Simulation summary

Within DFT-r2SCAN, near-interface N_O plus F in an a-SiO2/a-InGaZnO4 stack (depth in a-InGaZnO4 = 1.3 Å, relative to interface 1) (remark: one site in one model; one charge is only metastable; includes a wider rearrangement of the stack; an unsure charge correction; its depth differs with its charge; the same calculation in HSE06 missed its lab check) is found to have a thermodynamic charge-state transition energy (+5/+4) measured from the valence band top of amorphous InGaZnO4 of -1.02 eV. V_Ga close to the interface of amorphous Al2O3 deposited on amorphous InGaZnO4 (depth in a-InGaZnO4 = 2.2 Å, relative to interface 1) was studied in DFT-HSE06 (remark: one site in one model; includes a wider rearrangement of the stack; this method missed its lab check), where its thermodynamic charge-state transition energy (+3/+1) measured from the valence band top of amorphous InGaZnO4 equals 1.09 eV.